With r2SCAN meta-GGA, we obtain for the (110) surface of MoB (I41/amd) (4.4 Å film) a work function of 4.7 eV. Calculations on a (1 0 0)-oriented surface of zirconia (P42/nmc) (3.6 Å film) with revPBE yield an ionization energy of 6.1 eV. With DFT (PBE), we obtain for an ultrathin sheet of arsenic triselenide (C2/m) (2 layers) a theoretical E_g^dir of 0.787 eV. Experiment gives bulk As2Se3 (phase not stated) a smallest direct gap of 2.0 eV (single crystal, 300 K, optical absorption). With PBE+D3(BJ), we obtain for the point defect Hg_Ga (next to 1 Ga and 3 Se) in InGa3Se3S (P3m1) (16.7% Hg) a length of lattice vector a of 3.784 Å, an average nearest-neighbor distance at the 4-coordinate dopant site of 2.679 Å and a per-atom volume change ΔV/V_0 of 0.035 %.